DFT results

Crystal  Space group  Theory  Remark  Result  lab value
NaAuTeSe2  C2/c  DFT-PBEsol  doubtful  average high-frequency dielectric constant 13.59; long-wavelength refractive index n∞ averaged over polarisation directions 3.686  -
RbAlBiH  P3m1  DFT-PBEsol  doubtful  average high-frequency dielectric constant 11.32; long-wavelength refractive index n∞ averaged over polarisation directions 3.365  -
rock-salt AgCl  Fm-3m  DFT-PBEsol  -  average high-frequency dielectric constant 5.471; long-wavelength refractive index n∞ averaged over polarisation directions 2.339; linear birefringence (e-ray index minus o-ray index) 0.000  electronic permittivity 4 (NaCl type, infrared reflectivity oscillator fit), refractive index 2.06 (halite structure, at 589 nm)
NaAu3ZrTe4  P-42m  DFT-PBEsol  doubtful  average high-frequency dielectric constant 12.74; long-wavelength refractive index n∞ averaged over polarisation directions 3.569  -
LiScBi2O6  R3  DFT-PBEsol  doubtful  average high-frequency dielectric constant 6.838; long-wavelength refractive index n∞ averaged over polarisation directions 2.615  -
Mg3STe2  Imm2  EV93  -  average high-frequency dielectric constant 4.745; long-wavelength refractive index n∞ averaged over polarisation directions 2.178  -
C13H11Br2N2Sb  Cm  r2SCAN+D3(BJ)  -  average high-frequency dielectric constant 3.227; long-wavelength refractive index n∞ averaged over polarisation directions 1.796  -
rock-salt TlCl  Fm-3m  GAM  -  average high-frequency dielectric constant 3.775; long-wavelength refractive index n∞ averaged over polarisation directions 1.943; linear birefringence (e-ray index minus o-ray index) 0.000  TlCl (CsCl type, Pm-3m): electronic permittivity 5.1 (infrared reflectivity oscillator fit); TlCl (Pm-3m): refractive index 2.247 (at 589 nm, 298 K)